Calculated properties

| formula | space group | system | functional | result |
|---|---|---|---|---|
| Ga₂SeTe₂ | R3̄m | - | GGA-PBE | average DOS within approximately ±0.2 eV of the Fermi level 0.388 states/eV per atom |
| Ti₂ZrMoSi₄ | Pm | -1% uniaxial strain parallel to [001] | WC | average DOS within approximately ±0.2 eV of the Fermi level 0.580 states/eV per atom |
| Ti₄CN₃ | C2/m | - | GGA-PBE | average volume per atom 9.7 Å^3/atom |
| NbCoCu | Imma | (001)-plane biaxial strain: -0.8% | LDA | average DOS within approximately ±0.2 eV of the Fermi level 1.287 states/eV per atom; largest single-site spin moment (m_max) 0.000 μ_B |
| K₂LiOs₂O₆ | R3̄ | -1.6% uniaxial strain parallel to [0001] | GGA-PBE | lattice constant a 5.456 Å; lattice parameter c 18.11 Å; ρ_calc 5.994 g/cm^3; ⟨dNN⟩ 2.159 Å; shortest O–neighbor distance in the first coordination shell 2.002 Å; first-shell O bond distance (max.) 2.009 Å |
| ordered AlAs₀.₅Sb₀.₅ | P4̄m2 | +1% uniaxial strain parallel to [110] | GGA-PBE | strain-induced change in total energy 0.545 meV atom⁻¹; uniaxial stress σ (positive in tension) 0.655 GPa |
| LiGaO2 | Pna21 | - | mBJ | orientationally averaged effective hole mass (harmonic average) 1.671 m_e |
| La₈Te | P6̄2m | (112̄0)-plane biaxial strain: +4.5% | revPBE | calculated band-gap energy 0.00 eV |